DFT results

compound, symmetry, system, method, remark, result
Li₃SbNi₂O₆, C2/m, "(010) slab, 13.4 Å film", LDA+U, -, net moment 0.3 μB per atom
La₅IrGa₂, Pbam, "(100) slab, 15.8 Å film", HSE, -, work function 2.4 eV
Ti₅NbC₂N₄, P3m1, -, r²SCAN, -, lattice constant a 3.031 Å; lattice constant c 14.95 Å
SnGe₂Si₂, C2/m, "(001) slab, 11.0 Å film, hydrogen-capped", MACE-MPA-0 (machine-learned potential), -, surface energy relative to the bulk and H2 molecules 0.388 J/m²
La₂Hf₃O₉, I23, "neutral O vacancy (site 2 of 2), 28-atom cell", sX-LDA, -, calculated widest gap near the Fermi level 3.423 eV; calculated gap between filled and empty levels 0.700 eV
SrSe3, P-421m, -, r2SCAN+rVV10, -, volume 26 Å³ per atom
AgSn₄Sb₅, I4/mmm, -, GGA-PBEsol, -, density of states within about 0.4 eV of the Fermi level 0.497 states/eV per atom
Zr₃Ti₃Ge₂Si, P-62m, -, GGA-PBEsol, -, elastic constant C33 194.5 GPa; elastic constant C44 104.9 GPa; Poisson's ratio (Hill average) 0.251; longitudinal speed of sound in a polycrystal 6.407 km/s; transverse speed of sound in a polycrystal 3.696 km/s; elastic Debye temperature 470.7 K
CsAgO, I4/mmm, -, r²SCAN, -, energy of formation -0.9 eV per atom
LaVN2, P3121, "(10-10) surface, 16.0 Å film", DFT-LDA, doubtful: it includes the strain energy of another functional's geometry, surface energy 1.8 J/m²
NbRuCo4, F-43m, "Al substituting for Co, 1 in 16", r2SCAN+rVV10, -, density of states within about 0.4 eV of the Fermi level 0.920 states/eV per atom; spin polarisation near the Fermi level -48.28 %; net spin moment of the cell 27.74 μB; largest spin moment on one atom 1.902 μB
Zr₃Pd₄Ge₂Si₂, C2/m, -, mBEEF, -, density of states within about 0.4 eV of the Fermi level 0.339 states/eV per atom